First-principles data

| Compound | System | Functional | Remark | Energy change of the surface reaction, each species adsorbed on its own [eV] |
|---|---|---|---|---|
| the reaction CH3C(O)2CHC(CH3)O* → acac* + O* on Rh(211) | acac: acetylacetonate | optB88-vdW//rev-vdW-DF2 | not checked against measurements | -0.90 |